DFT results

1. MnTlSn (I4mm): r2SCAN meta-GGA (remark: doubtful: it relaxed to a cell whose proportions differ from the given one's by over 8%) cell volume per atom 24 Å^3/atom
2. Ti₃GaC₂ MAX phase: r2SCAN meta-GGA E_form -1.0 eV per atom
3. KNbO3 (Amm2), +1.12% shear strain between [001] and [100]: PET-MAD-S 1.6 (machine-learned potential) strain energy Es 0.187 meV per atom, tangential stress 0.673 GPa
4. La₃FeSn (P4mm): r2SCAN meta-GGA E_form -0.4 eV per atom
5. ordered FrNaTe₀.₇₅Se₀.₂₅ (I4mm): r2SCAN+D4 (remark: doubtful: it includes the strain energy of another functional's geometry) E_form -1.2 eV per atom
6. W₂SiC (Imm2): GGA-PBEsol E_form 0.2 eV per atom
7. Ca₂RhPdGa (Imm2): MACE-MPA-0 (machine-learned potential) (remark: without LO-TO splitting) top zone-centre optical mode 207 cm^-1
8. Zn₃Ag (Cmmm): r2SCAN meta-GGA lowest zone-centre optic mode frequency (negative when imaginary) 70.49 cm^-1